Simulation summary

TiCo₂Pt (space group P4/mmm) was studied in LDA (remark: doubtful), where its E_form equals -0.60 eV per atom.
Within SCAN+rVV10, Y₂Pt₄PbGe (space group P3̄m1) (superlattice with 1/1 periodicity) (remark: doubtful: it includes the strain energy of another functional's geometry) is found to have an E_form of -1.00 eV per atom.